Formula & System & Functional & Remark & E$_{seg}$,min (bulk interstitial reference in RhAl, negative = bound) [eV] \\
\hline
interstitial B at the Σ3 (111)[1-10] symmetric tilt grain boundary in CsCl-type RhAl & one solute atom per 0.61 nm² & DFT-PBEsol & not checked against measurements & -3.45 \\